DFT results

Q: What does r2SCAN meta-GGA give for ZnCu<sub>4</sub>NiSe<sub>8</sub> (R3m)?
A: The ΔE<sub>f</sub> is -0.14 eV/atom.

Q: What does PET-OMAD-S (machine-learned potential) give for LaYS<sub>3</sub>(110) surface (P2<sub>1</sub>/m) (10.6 Å thick)?
A: The surface energy per unit area is 0.55 J/m².

Task: estimate the r2SCAN meta-GGA result for PtNiGe<sub>2</sub> (P2<sub>1</sub>/m).
Answer: a-axis lattice constant 5.458 Å, cell parameter along the b axis 3.602 Å, unit-cell edge length c 6.064 Å, mass density 11.12 g/cm^3, average nearest-neighbor distance 2.394 Å and lattice angle β of the conventional cell 90.01 °

Task: estimate the r2SCAN meta-GGA result for Al substituting for Ga in D03 Fe3Ga (Fm-3m) (1 in 8).
Answer: energy of substitution -0.36 eV

Q: What does DFT (PBEsol) give for V<sub>2</sub>Te<sub>3</sub> (R-3) (remark: not the ground state)?
A: The computed bandgap energy is 0.00 eV.

Task: estimate the PET-OMat-S (machine-learned potential) result for Pt6CuNi3Al6 (I4mm).
Answer: transverse elastic wave velocity in the polycrystal 2.202 km/s and elastic Debye temperature θ<sub>D</sub> 304.3 K

Task: estimate the r2SCAN meta-GGA result for Fe<sub>3</sub>Co<sub>4</sub>Ge (P4/mmm).
Answer: N(E) within ~0.4 eV of E<sub>F</sub> 0.329 states/eV per atom, spin polarisation near the Fermi level -8.34 % and largest on-site spin moment 3.157 μ_B

Q: What does DFT-LDA give for InAl<sub>3</sub>As<sub>2</sub>Sb<sub>2</sub>(11-20) surface (R3m) (10.6 Å thick)?
A: The electron affinity (EA) is 4.39 eV.

Q: What does rVV10 give for a neutral missing chlorine atom (2-fold site) in GeFCl (P1) (36-atom supercell)?
A: The net spin magnetization integrated over the cell is 1 μ_B and the largest on-site spin moment is 0.117 μ_B.

Q: What does r²SCAN+SOC give for LiRaAgAs<sub>2</sub> (I-4m2)?
A: The N(E) within ~0.4 eV of E<sub>F</sub> is 0.175 states/eV per atom.

Q: What does MACE-MPA-0 (machine-learned potential) give for Sr<sub>2</sub>ZnSbP (Ima2)?
A: The Hill shear modulus is 19.00 GPa, the Hill-averaged Young's modulus is 49.18 GPa, the maximum zone-centre vibrational frequency of the computational cell is 212.4 cm-1, the formation energy referenced to the Ibam phases of Sr<sub>2</sub>ZnSb<sub>2</sub> and Sr<sub>2</sub>ZnP<sub>2</sub> is 39.32 meV/atom, the polycrystalline Poisson's ratio ν (Hill average) is 0.294 and the polycrystalline longitudinal sound velocity is 3.805 km/s.

Task: estimate the HSE06 hybrid DFT result for Hf<sub>2</sub>Nb<sub>3</sub>MoN<sub>6</sub> (Amm2) (remark: doubtful: it includes the strain energy of another functional's geometry).
Answer: ΔE<sub>f</sub> -1.20 eV/atom